Relaxed structures from a DFT study of an Al vacancy near the interface of pseudomorphic Al0.25Ga0.75N on GaN(0001)

They can include metastable forms and reference structures, such as a clean host or a free molecule. Learned potentials proposed many of the starting structures, and made any amorphous part.

A periodic cell (Al39Ga280N320, charge +3), relaxed in HSE06:
639
Lattice="12.7344 11.0283 0 -12.7344 11.0283 0 0 0 25.7721" pbc="T T T"
N -9.559 12.866 0.631
N -0.004 1.838 0.708
N -4.784 4.595 0.713
N -1.597 4.594 0.715
N 1.585 4.593 0.712
N 4.767 4.592 0.708
N 6.36 7.349 0.666
N -6.376 7.353 0.671
N -3.192 7.355 0.713
N -0.007 7.351 0.667
N 3.177 7.353 0.709
N -11.149 10.11 0.708
N -7.971 10.117 0.692
N -4.783 10.108 0.712
N -1.603 10.108 0.711
N 1.586 10.107 0.709
N 4.767 10.107 0.71
N 7.955 10.107 0.713
N 11.133 10.106 0.719
N -6.387 12.863 0.687
N -3.197 12.864 0.665
N -0.01 12.866 0.71
N 3.176 12.865 0.666
N 6.361 12.868 0.712
N 9.545 12.867 0.672
N -4.788 15.618 0.71
N -1.599 15.619 0.712
N 1.582 15.62 0.713
N 4.771 15.622 0.713
N -3.191 18.379 0.714
N -0.007 18.377 0.674
N 3.177 18.381 0.717
Ga -3.193 3.671 1.346
Ga 3.175 3.667 1.34
Ga -4.787 6.435 1.345
Ga -1.594 6.438 1.344
Ga 1.58 6.441 1.344
Ga 4.773 6.441 1.344
Ga -6.377 9.185 1.341
Ga -0.006 9.186 1.34
Ga 6.36 9.186 1.341
Ga -1.605 11.949 1.341
Ga 1.59 11.95 1.339
Ga 4.764 11.95 1.34
Ga 7.956 11.949 1.344
Ga 11.129 11.948 1.345
Ga -11.144 11.95 1.34
Ga -7.977 11.951 1.339
Ga -4.783 11.95 1.338
Ga -3.191 14.697 1.343
Ga 3.177 14.695 1.342
Ga -4.788 17.463 1.343
Ga -1.596 17.46 1.345
Ga 1.579 17.459 1.347
Ga 4.774 17.46 1.347
Ga -0.01 20.209 1.347
Ga -0.011 3.675 1.358
Ga -9.558 9.189 1.352
Ga -3.189 9.189 1.357
Ga 3.177 9.193 1.352
Ga 9.541 9.187 1.359
Ga -6.374 14.7 1.351
Ga -0.007 14.701 1.355
Ga 6.361 14.702 1.355
N -3.188 3.674 3.296
N -0.004 3.675 3.301
N 3.179 3.67 3.288
N -4.783 6.435 3.296
N -1.595 6.435 3.295
N 1.585 6.433 3.293
N 4.772 6.431 3.292
N -9.554 9.192 3.298
N -6.376 9.191 3.291
N -3.191 9.191 3.303
N -0.006 9.188 3.292
N 3.179 9.189 3.299
N 6.363 9.187 3.293
N 9.547 9.189 3.304
N -11.143 11.949 3.289
N -7.969 11.949 3.287
N -4.784 11.95 3.289
N -1.601 11.948 3.292
N 1.588 11.948 3.292
N 4.769 11.948 3.292
N 7.957 11.948 3.295
N 11.138 11.949 3.295
N -6.374 14.701 3.296
N -3.19 14.701 3.293
N -0.005 14.704 3.302
N 3.179 14.702 3.294
N 6.363 14.704 3.303
N -4.782 17.46 3.294
N -1.595 17.462 3.296
N 1.586 17.462 3.297
N 4.772 17.463 3.297
N -0.003 20.217 3.296
Ga -0.004 1.836 3.936
Ga -4.78 4.595 3.936
Ga -1.598 4.596 3.936
Ga 1.588 4.595 3.934
Ga 4.769 4.595 3.933
Ga -6.372 7.353 3.939
Ga -3.189 7.351 3.936
Ga -0.005 7.353 3.937
Ga 3.179 7.352 3.934
Ga 6.363 7.353 3.937
Ga -11.147 10.11 3.936
Ga -7.964 10.11 3.937
Ga -4.783 10.11 3.934
Ga -1.596 10.11 3.933
Ga 1.587 10.11 3.932
Ga 4.772 10.11 3.932
Ga 7.953 10.11 3.935
Ga 11.139 10.109 3.936
Ga -9.556 12.866 3.941
Ga -6.374 12.864 3.936
Ga -3.19 12.865 3.936
Ga -0.005 12.865 3.933
Ga 3.179 12.865 3.936
Ga 6.363 12.865 3.934
Ga 9.546 12.866 3.939
Ga -4.78 15.623 3.934
Ga -1.597 15.623 3.935
Ga 1.589 15.622 3.935
Ga 4.77 15.622 3.935
Ga -3.188 18.378 3.936
Ga -0.004 18.379 3.94
Ga 3.179 18.379 3.936
N 0 1.837 5.889
N -4.777 4.596 5.89
N -1.593 4.595 5.888
N 1.591 4.594 5.887
N 4.772 4.594 5.887
N -6.369 7.355 5.892
N -3.186 7.352 5.889
N -0.002 7.352 5.889
N 3.182 7.352 5.886
N 6.365 7.352 5.888
N -11.144 10.111 5.891
N -7.962 10.112 5.891
N -4.78 10.11 5.889
N -1.594 10.11 5.887
N 1.589 10.11 5.885
N 4.774 10.11 5.886
N 7.957 10.11 5.889
N 11.142 10.11 5.889
N -9.552 12.866 5.893
N -6.372 12.865 5.889
N -3.188 12.866 5.889
N -0.003 12.866 5.886
N 3.182 12.867 5.888
N 6.366 12.866 5.888
N 9.55 12.867 5.891
N -4.779 15.623 5.887
N -1.595 15.624 5.888
N 1.59 15.624 5.889
N 4.773 15.624 5.889
N -3.185 18.38 5.889
N -0.002 18.382 5.892
N 3.182 18.383 5.89
Ga -3.185 3.676 6.526
Ga -0.002 3.677 6.525
Ga 3.181 3.677 6.527
Ga -4.777 6.433 6.525
Ga -1.593 6.433 6.525
Ga 1.59 6.434 6.523
Ga 4.773 6.435 6.522
Ga -9.553 9.191 6.529
Ga -6.37 9.191 6.527
Ga -3.185 9.19 6.523
Ga -0.001 9.191 6.522
Ga 3.182 9.192 6.521
Ga 6.365 9.192 6.523
Ga 9.549 9.191 6.525
Ga -11.145 11.948 6.529
Ga -7.961 11.947 6.53
Ga -4.778 11.948 6.526
Ga -1.593 11.947 6.522
Ga 1.59 11.947 6.522
Ga 4.774 11.947 6.523
Ga 7.957 11.948 6.525
Ga 11.141 11.947 6.526
Ga -6.369 14.705 6.525
Ga -3.185 14.705 6.522
Ga -0.002 14.704 6.523
Ga 3.182 14.704 6.524
Ga 6.366 14.704 6.525
Ga -4.777 17.462 6.523
Ga -1.594 17.462 6.525
Ga 1.59 17.461 6.525
Ga 4.773 17.461 6.525
Ga -0.002 20.22 6.526
N -3.181 3.676 8.482
N 0.001 3.676 8.483
N 3.184 3.676 8.485
N -4.774 6.433 8.481
N -1.591 6.433 8.48
N 1.592 6.434 8.478
N 4.776 6.435 8.477
N -9.549 9.192 8.491
N -6.369 9.192 8.487
N -3.183 9.19 8.482
N 0.001 9.191 8.477
N 3.185 9.192 8.479
N 6.369 9.193 8.478
N 9.553 9.193 8.484
N -11.14 11.949 8.488
N -7.959 11.948 8.491
N -4.777 11.949 8.485
N -1.591 11.948 8.478
N 1.593 11.948 8.477
N 4.777 11.948 8.478
N 7.961 11.949 8.481
N 11.145 11.948 8.482
N -6.366 14.704 8.486
N -3.182 14.706 8.478
N 0.001 14.705 8.481
N 3.185 14.705 8.479
N 6.369 14.705 8.483
N -4.774 17.464 8.478
N -1.59 17.463 8.481
N 1.593 17.463 8.482
N 4.775 17.462 8.482
N 0.001 20.221 8.483
Ga -0.001 1.839 9.116
Ga -4.773 4.594 9.114
Ga -1.592 4.596 9.116
Ga 1.59 4.599 9.113
Ga 4.775 4.601 9.11
Ga -6.366 7.349 9.11
Ga -3.182 7.35 9.113
Ga 0.001 7.354 9.11
Ga 3.184 7.354 9.11
Ga 6.368 7.356 9.108
Ga -11.145 10.111 9.116
Ga -7.958 10.111 9.121
Ga -4.773 10.109 9.111
Ga -1.588 10.11 9.111
Ga 1.592 10.111 9.111
Ga 4.777 10.111 9.111
Ga 7.959 10.112 9.114
Ga 11.145 10.113 9.118
Ga -9.55 12.869 9.118
Ga -6.366 12.867 9.117
Ga -3.179 12.869 9.107
Ga 0.003 12.865 9.11
Ga 3.185 12.866 9.109
Ga 6.369 12.865 9.114
Ga 9.553 12.867 9.115
Ga -4.771 15.628 9.109
Ga -1.59 15.626 9.111
Ga 1.594 15.624 9.112
Ga 4.776 15.622 9.113
Ga -3.182 18.382 9.113
Ga 0.001 18.382 9.113
Ga 3.184 18.377 9.114
N 0.004 1.838 11.077
N -4.768 4.595 11.074
N -1.589 4.595 11.077
N 1.593 4.6 11.073
N 4.777 4.603 11.07
N -6.363 7.349 11.07
N -3.18 7.348 11.073
N 0.002 7.354 11.066
N 3.186 7.353 11.068
N 6.372 7.357 11.064
N -11.143 10.113 11.081
N -7.955 10.114 11.097
N -4.772 10.109 11.074
N -1.586 10.112 11.071
N 1.592 10.112 11.069
N 4.781 10.113 11.07
N 7.962 10.114 11.073
N 11.151 10.115 11.081
N -9.546 12.868 11.088
N -6.365 12.865 11.091
N -3.177 12.869 11.066
N 0.005 12.865 11.07
N 3.188 12.867 11.065
N 6.373 12.864 11.073
N 9.558 12.867 11.073
N -4.766 15.63 11.07
N -1.589 15.628 11.072
N 1.598 15.625 11.072
N 4.777 15.624 11.073
N -3.178 18.383 11.073
N 0.004 18.385 11.072
N 3.187 18.378 11.078
Ga -3.178 3.673 11.709
Ga 0.003 3.677 11.702
Ga 3.185 3.69 11.698
Ga -4.77 6.43 11.704
Ga -1.584 6.433 11.706
Ga 1.593 6.441 11.704
Ga 4.78 6.446 11.701
Ga -9.558 9.185 11.692
Ga -6.356 9.181 11.695
Ga -3.174 9.187 11.69
Ga 0.006 9.189 11.703
Ga 3.187 9.194 11.692
Ga 6.371 9.194 11.703
Ga 9.554 9.195 11.694
Ga -11.146 11.949 11.705
Ga -4.758 11.947 11.691
Ga -1.585 11.949 11.701
Ga 1.599 11.949 11.702
Ga 4.778 11.949 11.704
Ga -7.959 11.953 11.71
Ga 7.966 11.951 11.708
Ga 11.146 11.953 11.715
Ga -6.362 14.721 11.68
Ga -3.177 14.707 11.7
Ga 0.004 14.704 11.69
Ga 3.187 14.7 11.703
Ga 6.372 14.702 11.694
Ga -4.773 17.471 11.701
Ga -1.587 17.465 11.704
Ga 1.591 17.459 11.704
Ga 4.781 17.458 11.704
Ga 0.001 20.218 11.712
N -3.177 9.188 13.645
N 3.189 9.195 13.643
N 9.56 9.198 13.648
N -6.356 14.724 13.638
N 0.004 14.704 13.643
N 6.374 14.704 13.646
N -3.174 3.641 13.675
N 0.008 3.67 13.659
N 3.187 3.662 13.662
N -4.797 6.446 13.671
N -1.554 6.448 13.671
N 1.566 6.459 13.666
N 4.811 6.462 13.663
N -6.354 9.147 13.673
N -9.559 9.184 13.659
N 0.005 9.158 13.667
N 6.374 9.163 13.667
N -11.112 11.965 13.679
N -7.982 11.969 13.737
N -4.726 11.962 13.667
N -1.613 11.965 13.667
N 1.629 11.966 13.666
N 4.753 11.967 13.668
N 8.001 11.969 13.674
N 11.129 11.97 13.688
N -3.177 14.673 13.668
N 3.189 14.669 13.668
N -4.798 17.489 13.667
N -1.556 17.483 13.67
N 1.564 17.476 13.672
N 4.81 17.477 13.673
N 0.011 20.19 13.686
Ga -7.955 10.062 14.227
Al -9.583 12.906 14.232
Ga -6.314 12.901 14.218
Ga 0.01 1.842 14.308
Ga -4.769 4.587 14.279
Ga -1.583 4.594 14.287
Ga 1.589 4.612 14.286
Ga 4.78 4.615 14.274
Al -6.357 7.335 14.263
Ga -3.174 7.349 14.278
Al 0.005 7.357 14.267
Ga 3.187 7.362 14.28
Al 6.372 7.364 14.263
Ga -11.142 10.117 14.295
Ga -4.757 10.103 14.27
Ga -1.583 10.108 14.276
Ga 1.6 10.11 14.278
Ga 4.779 10.112 14.279
Ga 7.966 10.114 14.281
Ga 11.144 10.113 14.286
Al -3.161 12.873 14.259
Ga 0.012 12.867 14.275
Al 3.191 12.864 14.265
Ga 6.375 12.866 14.28
Al 9.561 12.868 14.276
Ga -4.76 15.642 14.272
Ga -1.581 15.626 14.275
Ga 1.595 15.615 14.276
Ga 4.783 15.614 14.277
Ga -3.176 18.391 14.276
Al 0.004 18.38 14.267
Ga 3.184 18.364 14.277
N -4.796 4.572 16.242
N 1.56 4.588 16.233
N 4.825 4.593 16.223
N -6.363 7.347 16.168
N -3.179 7.386 16.241
N 0.001 7.358 16.164
N 3.188 7.393 16.24
N 6.376 7.365 16.161
N -4.742 10.092 16.243
N -1.622 10.093 16.238
N 1.625 10.094 16.238
N 4.751 10.096 16.239
N 8 10.097 16.241
N -9.552 12.903 16.164
N -6.34 12.915 16.245
N -3.175 12.87 16.164
N 0.007 12.901 16.236
N 3.191 12.866 16.163
N 6.379 12.9 16.241
N 9.576 12.865 16.177
N -4.793 15.616 16.237
N -1.555 15.608 16.238
N 1.566 15.601 16.239
N 4.812 15.601 16.241
N -3.173 18.424 16.239
N 0.008 18.384 16.169
N 3.188 18.41 16.244
N 0.052 1.859 16.302
N -1.548 4.572 16.25
N -11.098 10.113 16.285
N -7.984 10.083 16.26
N 11.124 10.098 16.251
Ga -7.954 11.965 16.377
Ga -3.171 3.667 16.845
Ga -4.766 6.424 16.832
Ga -1.573 6.436 16.838
Ga 1.588 6.448 16.845
Ga 4.79 6.456 16.841
Al -9.559 9.17 16.826
Ga -6.343 9.165 16.817
Al -3.17 9.184 16.833
Ga 0.007 9.185 16.837
Al 3.188 9.197 16.835
Ga 6.373 9.194 16.838
Al 9.555 9.198 16.837
Ga -4.739 11.945 16.812
Ga -1.581 11.949 16.829
Ga 1.608 11.95 16.837
Ga 4.777 11.952 16.839
Ga 7.978 11.954 16.84
Al -6.362 14.742 16.811
Ga -3.174 14.705 16.831
Al 0.004 14.7 16.832
Ga 3.188 14.689 16.837
Al 6.376 14.698 16.835
Ga 4.788 17.449 16.833
Ga -4.777 17.486 16.826
Ga -1.585 17.466 16.834
Ga 1.581 17.451 16.831
Ga -0.005 20.208 16.835
Al 0.02 3.685 16.851
Ga 3.195 3.727 16.897
Ga -11.069 11.966 16.884
Ga 11.155 11.952 16.855
N -9.575 9.139 18.731
N -3.192 9.192 18.731
N 3.185 9.204 18.73
N 9.559 9.201 18.734
N -6.361 14.747 18.715
N -0.007 14.696 18.728
N 6.377 14.7 18.731
N -3.167 3.636 18.806
N 0.017 3.679 18.751
N 3.191 3.805 18.765
N -4.79 6.436 18.794
N -1.559 6.456 18.8
N 1.541 6.495 18.803
N 4.833 6.498 18.8
N -6.355 9.134 18.791
N -0.008 9.167 18.798
N 6.378 9.176 18.799
N -4.731 11.957 18.788
N -1.614 11.962 18.791
N 1.628 11.968 18.797
N 4.75 11.971 18.799
N 8.01 11.972 18.8
N 11.157 11.968 18.822
N -3.191 14.667 18.799
N 3.184 14.664 18.799
N -4.799 17.51 18.791
N -1.569 17.473 18.796
N 1.54 17.456 18.796
N 4.813 17.468 18.801
N -0.012 20.165 18.802
N -10.978 11.952 18.988
Ga -4.77 4.572 19.406
Ga -1.581 4.602 19.409
Ga 1.621 4.615 19.37
Ga 4.738 4.627 19.372
Al -6.338 7.284 19.404
Ga -3.176 7.354 19.405
Al -0.008 7.371 19.399
Ga 3.183 7.372 19.387
Al 6.375 7.385 19.398
Ga -4.752 10.091 19.421
Ga -1.595 10.106 19.403
Ga 1.599 10.109 19.401
Ga 4.771 10.113 19.401
Ga 7.969 10.117 19.406
Ga 11.127 10.108 19.42
Al -3.127 12.873 19.399
Ga 0.013 12.867 19.403
Al 3.189 12.861 19.402
Ga 6.375 12.868 19.404
Al 9.562 12.868 19.407
Ga -1.58 15.616 19.403
Ga 1.579 15.589 19.406
Ga 4.788 15.591 19.407
Ga -4.745 15.69 19.4
Al -0.019 18.349 19.406
Ga 3.16 18.281 19.413
Ga -3.176 18.404 19.405
Ga -0.015 1.899 19.47
Ga -7.983 9.706 19.513
Ga -11.168 9.964 19.466
Ga -6.043 13.095 19.491
N -9.754 12.193 19.613
N -9.715 12.386 20.856
N -6.371 7.338 21.288
N -0.024 7.368 21.292
N 6.378 7.366 21.291
N -6.397 12.906 21.33
N -3.205 12.862 21.284
N 3.178 12.863 21.292
N 9.537 12.867 21.296
N -0.016 18.35 21.293
N -0.052 1.885 21.4
N -4.811 4.571 21.363
N -1.567 4.583 21.369
N 1.53 4.592 21.358
N 4.81 4.595 21.354
N -3.195 7.39 21.362
N 3.176 7.394 21.359
N -11.152 10.012 21.388
N -7.996 10.031 21.361
N -4.756 10.085 21.365
N -1.639 10.096 21.36
N 1.615 10.092 21.361
N 4.74 10.092 21.362
N 7.99 10.095 21.365
N 11.099 10.083 21.374
N -0.011 12.898 21.36
N 6.361 12.901 21.362
N -4.823 15.601 21.354
N -1.572 15.591 21.36
N 1.551 15.591 21.362
N 4.804 15.595 21.362
N -3.188 18.413 21.364
N 3.176 18.393 21.361
Ga -7.949 11.892 21.885
Ga -3.191 3.667 21.977
Al -0.026 3.692 21.996
Ga 3.166 4.002 22.041
Ga -4.778 6.42 21.977
Ga -1.596 6.443 21.976
Ga 1.553 6.496 21.968
Ga 4.797 6.502 21.969
Al -9.59 9.135 22.013
Ga -6.331 9.134 22.005
Al -3.178 9.182 21.977
Ga -0.009 9.197 21.973
Al 3.178 9.203 21.968
Ga 6.365 9.199 21.973
Al 9.533 9.184 21.979
Ga -11.304 11.859 21.978
Ga -4.746 11.926 21.994
Ga -1.6 11.95 21.974
Ga 11.079 11.94 21.995
Ga 1.595 11.951 21.971
Ga 4.762 11.952 21.971
Ga 7.952 11.953 21.975
Al -6.381 14.737 21.99
Ga -3.191 14.694 21.974
Al -0.009 14.694 21.974
Ga 3.178 14.684 21.974
Al 6.364 14.696 21.974
Ga -1.603 17.445 21.978
Ga 1.566 17.437 21.982
Ga 4.781 17.44 21.981
Ga -4.786 17.475 21.977
Ga -0.059 20.151 22
N -8.031 11.973 23.82
N -3.191 3.635 23.929
N 3.172 3.639 23.897
N -0.012 3.679 23.875
N -4.819 6.453 23.926
N -1.567 6.455 23.928
N 1.548 6.456 23.921
N 4.802 6.453 23.92
N -6.378 9.149 23.932
N -9.563 9.18 23.875
N -3.196 9.192 23.863
N -0.01 9.154 23.924
N 3.176 9.191 23.86
N 6.36 9.151 23.925
N 9.541 9.185 23.867
N -11.119 11.962 23.886
N -4.763 11.966 23.921
N -1.642 11.967 23.923
N 1.616 11.967 23.924
N 4.734 11.967 23.924
N 7.986 11.966 23.928
N 11.096 11.961 23.938
N -6.379 14.701 23.859
N -3.197 14.661 23.921
N -0.01 14.701 23.863
N 3.176 14.663 23.926
N 6.361 14.703 23.864
N -4.819 17.476 23.925
N -1.568 17.474 23.928
N 1.548 17.476 23.929
N 4.803 17.478 23.927
N -0.016 20.168 23.939
Ga -0.023 1.848 24.541
Ga -4.79 4.589 24.539
Ga -1.608 4.598 24.544
Ga -3.193 7.357 24.54
Al -0.013 7.36 24.546
Ga 3.175 7.367 24.537
Al 6.363 7.358 24.546
Ga -11.155 10.09 24.544
Ga -7.979 10.102 24.525
Ga -4.774 10.101 24.547
Ga -1.604 10.108 24.537
Ga 1.589 10.109 24.534
Ga 4.763 10.109 24.534
Ga 7.954 10.107 24.539
Al -9.57 12.862 24.513
Ga -6.388 12.871 24.519
Al -3.192 12.868 24.547
Ga -0.008 12.869 24.535
Al 3.176 12.863 24.543
Ga 6.358 12.869 24.536
Ga -4.78 15.622 24.54
Ga -1.594 15.614 24.538
Ga 1.579 15.61 24.539
Ga 4.773 15.611 24.538
Ga -3.191 18.382 24.54
Ga 3.175 18.364 24.549
Ga 1.55 4.609 24.554
Ga 4.791 4.607 24.55
Al -6.376 7.341 24.554
Ga 11.119 10.1 24.55
Al 9.535 12.867 24.553
Al -0.012 18.366 24.556
